DFT results

Task: estimate the r²SCAN result for CuY$_{4}$Se$_{2}$S (P2/m).
Answer: volume-normalised absorption cross-section of a small spherical particle in water over 400–700 nm 26 μm²/μm³ and volume-normalised absorption cross-section of a small spherical particle in water over 700–1350 nm 11 μm²/μm³

Q: What does r²SCAN give for Zn$_{3}$YCa$_{2}$ (P4/mmm)?
A: The volume-normalised absorption cross-section of a small spherical particle in water over 400–700 nm is 24 μm²/μm³ and the volume-normalised absorption cross-section of a small spherical particle in water over 700–1350 nm is 8.4 μm²/μm³.

Task: estimate the r²SCAN result for SnAg$_{3}$Ba$_{2}$ (Fmmm).
Answer: volume-normalised absorption cross-section of a small spherical particle in water over 400–700 nm 38 μm²/μm³ and volume-normalised absorption cross-section of a small spherical particle in water over 700–1350 nm 5.7 μm²/μm³

Q: What does r²SCAN give for ScZrNiIr (F-43m)?
A: The volume-normalised absorption cross-section of a small spherical particle in water over 400–700 nm is 16 μm²/μm³ and the volume-normalised absorption cross-section of a small spherical particle in water over 700–1350 nm is 6.8 μm²/μm³.

Q: What does r²SCAN give for In$_{5}$PdCa (P4/mmm)?
A: The volume-normalised absorption cross-section of a small spherical particle in water over 400–700 nm is 14 μm²/μm³ and the volume-normalised absorption cross-section of a small spherical particle in water over 700–1350 nm is 3.1 μm²/μm³.

Q: What does r²SCAN give for Nb2RuB2 (P4/mbm)?
A: The volume-normalised absorption cross-section of a small spherical particle in water over 400–700 nm is 11 μm²/μm³ and the volume-normalised absorption cross-section of a small spherical particle in water over 700–1350 nm is 4.3 μm²/μm³.

Q: What does r²SCAN give for Zn$_{2}$Ir$_{3}$Sr (P6/mmm)?
A: The volume-normalised absorption cross-section of a small spherical particle in water over 400–700 nm is 19 μm²/μm³ and the volume-normalised absorption cross-section of a small spherical particle in water over 700–1350 nm is 3.0 μm²/μm³.

Task: estimate the r²SCAN result for Zn$_{4}$Ca$_{3}$Sr$_{3}$ (Amm2).
Answer: volume-normalised absorption cross-section of a small spherical particle in water over 400–700 nm 66 μm²/μm³ and volume-normalised absorption cross-section of a small spherical particle in water over 700–1350 nm 4.6 μm²/μm³

Task: estimate the r²SCAN result for Ti$_{4}$GaC$_{2}$Bi (P-6m2).
Answer: volume-normalised absorption cross-section of a small spherical particle in water over 400–700 nm 15 μm²/μm³ and volume-normalised absorption cross-section of a small spherical particle in water over 700–1350 nm 5.4 μm²/μm³

Task: estimate the r²SCAN result for orthorhombic FeCoGe₄ (Cmmm).
Answer: volume-normalised absorption cross-section of a small spherical particle in water over 400–700 nm 5.0 μm²/μm³ and volume-normalised absorption cross-section of a small spherical particle in water over 700–1350 nm 2.0 μm²/μm³

Q: What does r²SCAN give for HfTa2Nb (Immm)?
A: The volume-normalised absorption cross-section of a small spherical particle in water over 400–700 nm is 19 μm²/μm³ and the volume-normalised absorption cross-section of a small spherical particle in water over 700–1350 nm is 3.1 μm²/μm³.

Q: What does r²SCAN give for MoTa$_{8}$ (I4/mmm)?
A: The volume-normalised absorption cross-section of a small spherical particle in water over 400–700 nm is 16 μm²/μm³ and the volume-normalised absorption cross-section of a small spherical particle in water over 700–1350 nm is 5.0 μm²/μm³.

Task: estimate the r²SCAN result for Ca2AuAl (Amm2).
Answer: volume-normalised absorption cross-section of a small spherical particle in water over 400–700 nm 42 μm²/μm³ and volume-normalised absorption cross-section of a small spherical particle in water over 700–1350 nm 5.2 μm²/μm³

Task: estimate the r²SCAN result for Mg7Pd2Ga2 (C2/m).
Answer: volume-normalised absorption cross-section of a small spherical particle in water over 400–700 nm 12 μm²/μm³ and volume-normalised absorption cross-section of a small spherical particle in water over 700–1350 nm 3.4 μm²/μm³

Task: estimate the r²SCAN result for Sn$_{3}$GaAu$_{4}$Ba$_{2}$ (P-4m2).
Answer: volume-normalised absorption cross-section of a small spherical particle in water over 400–700 nm 21 μm²/μm³ and volume-normalised absorption cross-section of a small spherical particle in water over 700–1350 nm 6.5 μm²/μm³

Task: estimate the r²SCAN result for In$_{4}$RhMg (Pmma).
Answer: volume-normalised absorption cross-section of a small spherical particle in water over 400–700 nm 11 μm²/μm³ and volume-normalised absorption cross-section of a small spherical particle in water over 700–1350 nm 3.3 μm²/μm³